Simulation summary

DFT (PBEsol) predicts that Ni3Pt5 in I-4m2 has a volume of 13.5 Å³ per atom.
rev-vdW-DF2 gives Pd2Se3SnTe3 in P3m1 a volume of 24.0 Å³ per atom.